Task: estimate the DFT-PBEsol result for CsKHgO2 in I4mm (remark: doubtful).
Answer: effective mass of electrons 0.86 m0

Q: What does r2SCAN+rVV10 give for Cs2Ge2O3 in R-3m?
A: The effective mass of electrons is 0.35 m0.

Task: estimate the DFT (r2SCAN) result for CsAuS2 in P4/mbm.
Answer: effective mass of electrons 0.61 m0

Task: estimate the mTASK result for SrSb2O4 in C2/m.
Answer: effective mass of electrons 0.84 m0

Q: What does mTASK give for YHOSe in P2_1/m?
A: The effective mass of electrons is 1.57 m0.

Task: estimate the MS-PBEl result for Pt2P3N in P2_1.
Answer: effective mass of electrons 0.43 m0

Task: estimate the DFT-PBEsol result for CsSnH in P2_1/m.
Answer: effective mass of electrons 0.18 m0

Q: What does DFT (r2SCAN) give for Au2HgCl2Br2 in C2?
A: The effective mass of electrons is 0.43 m0.

Q: What does TASK give for Li2AlO2F in P-3m1?
A: The effective mass of electrons is 0.60 m0.

Task: estimate the HSE12 result for Ag2HgGeTe4 in I-42m.
Answer: effective mass of electrons 0.06 m0

Q: What does r2SCAN+D3(BJ)-ATM give for Ac2Lu2Te3S3 in Cm?
A: The effective mass of electrons is 0.44 m0.

Q: What does DFT (r2SCAN) give for Sr2Si2As3P in C2 (remark: doubtful)?
A: The effective mass of electrons is 0.40 m0.

Task: estimate the DFT (r2SCAN) result for KRuF6 (potassium hexafluororuthenate(V)) in P312 (remark: doubtful).
Answer: effective mass of electrons 8.09 m0

Q: What does HISS give for Cd2Hg3Te5 in R3m?
A: The effective mass of electrons is 0.05 m0.

Task: estimate the r2SCAN+D3(BJ)-ATM result for K2Li2ZrSe4 in C2/m (remark: doubtful).
Answer: effective mass of electrons 0.49 m0

Task: estimate the DFT-PBEsol result for AlVO4 (aluminum vanadate) in P2/c.
Answer: effective mass of electrons 1.88 m0